Simulation summary

rutile TiO2 in P42/mnm, Cr on Ti's site, charge +1, spin 1/2, about C1 symmetry, nucleus: Cr with 6 O at 1.62 to 2.25 Å, part of the defect and with the most spin by DD-PBE0 on HSE06 geometries (remark: not checked against measurements) -> chromium-53 nuclear quadrupole coupling constant (NQCC) -38.1 MHz
diamond cubic Si in Fd-3m, substitutional Ga dopant next to the Cr interstitial, charge +1, spin 2, about Cs symmetry, nucleus: Cr with 1 Ga at 2.46 Å and 9 Si at 2.52 to 2.82 Å, part of the defect and with the most spin by PBEsol on HSE06 geometries (remark: not checked against measurements) -> chromium-53 nuclear quadrupole coupling constant (NQCC) 9.35 MHz